HSE06 on r2SCAN geometries gives an O atom (bonded to 2 Ga and 2 Zn; 3.63 Å from the defect) at an O vacancy (charge 0; the missing O was bonded to 1 In and 2 Zn; nearest metals Zn at 1.7 Å, Zn at 1.7 Å, In at 2.5 Å, Ga at 3.6 Å and Zn at 3.6 Å) in non-crystalline InGaZnO<sub>4</sub> formed by cooling at 270 kelvin per picosecond (remark: such values missed their lab check; a learned potential made the glass; the sign means little, as η is near 1) a quadrupole coupling C_Q of ¹⁷O of 4.00 MHz.
HSE06 on r2SCAN geometries gives an O atom (bonded to 4 In; 3.57 Å from the defect) at interstitial H (charge +1; as a hydroxyl; nearest metals Zn at 2.3 Å, Zn at 2.6 Å, In at 2.6 Å, In at 2.6 Å and Ga at 2.8 Å) in amorphous In-Ga-Zn oxide (In:Ga:Zn = 5:1:3) (remark: such values missed their lab check; a learned potential made the glass; the sign means little, as η is near 1) a quadrupole coupling C_Q of ¹⁷O of 2.54 MHz.